Calculations on TiMnAu4 [No. 123] with r2SCAN+SOC yield a mL(Ti) with spins along the c direction of 0.084 Bohr magnetons, a mL(Mn) with spins along the c direction of 0.007 Bohr magnetons and a mL(Mn) with spins along the a direction of 0.011 Bohr magnetons.